DFT results

Crystal & Case & Functional & Remark & Result \\
\hline
mono-F-terminated Si(111), one F per top-layer Si & etch step (*Si)3Si• + CF3I(g) → (*Si)3SiI + CF3(g) (the dangling bond taking I from CF3I), 1.15 nm² cell & HSE06-D3(BJ)//r²SCAN+rVV10 with a ωB97M-V cluster correction & r2SCAN+rVV10 missed its lab check on barriers; no saddle was found; semilocal DFT tends to lower or remove radicals' barriers; the barrier from the intact adsorbed state is unknown & overall barrier (largest rise from any state to a later one, desorption included) 0.12 eV \\
O diffusion into the Ir(111) surface & 1.7 O atoms/nm², from its most stable site on the surface to that up to 2.15 Å deep & r²SCAN+rVV10 on rescaled rev-vdW-DF2 geometries & - & overall barrier (without zero-point energy) 3.06 eV \\
Mo(110) with 3.6×10¹⁴ Br/cm² on its terrace & etch step *MoBr3 + *Br → MoBr4(g) (the Mo is an adatom, and takes Br from the terrace), 1.12 nm² cell & r²SCAN+rVV10 & not checked against measurements; the open-shell product is less sure & overall barrier (largest rise from any state to a later one, desorption included) 6.58 eV \\
Cu(111) with 4.6×10¹⁴ Cl/cm² on its terrace & etch step *CuCl + *Cl → CuCl2(g) (the Cu is an adatom, and takes Cl from the terrace), 0.88 nm² cell & rev-vdW-DF2//r²SCAN+rVV10 & not checked against measurements; its electronic state is in doubt; the open-shell product is less sure & overall barrier (largest rise from any state to a later one, desorption included) 3.01 eV \\
α-cristobalite SiO2(101) with single silanols (one OH per surface Si) at 4.9 per nm² & reaction O-H* + Hf(OEt)4 → O-Hf(OEt)3* + EtOH (first ligand exchange), 1.63 nm² cell & RPBE//r²SCAN+rVV10 & r2SCAN+rVV10 missed its lab check on barriers; no saddle was found; the barrier from the intact adsorbed state is unknown & overall barrier (largest rise from any state to a later one, desorption included) 0.05 eV \\
hydroxylated monoclinic HfO2(-111) slab with surface densities of 2.3 terminal OH, 2.3 bridging OH and 2.3 H2O per nm² & etch step *Hf + *OH + HCl(g) → *Hf-Cl + H2O(g) (HCl turning OH into H2O), 1.31 nm² cell & rev-vdW-DF2//r²SCAN+rVV10 & not checked against measurements; no saddle was found & overall barrier (largest rise from any state to a later one, desorption included) 1.00 eV \\
Ru(0001) with 4.0×10¹⁴ Cl/cm² on its terrace & etch step *RuOCl2 + *Cl → RuOCl3(g) (the Ru is an adatom, and takes Cl from the terrace), 1.01 nm² cell & RPBE//r²SCAN+rVV10 & not checked against measurements; the open-shell product is less sure; the saddle may be that of another motion & overall barrier (largest rise from any state to a later one, desorption included) 3.35 eV \\
outward diffusion of C at the Rh(100) surface & 1.7 C atoms/nm², from its most stable site 2.15 to 4.3 Å deep to that up to 2.15 Å deep & rev-vdW-DF2 & - & overall barrier (without zero-point energy) 1.75 eV; zero-point correction to the barrier -0.01 eV; rate prefactor (300 °C) 7e+12 s⁻¹ \\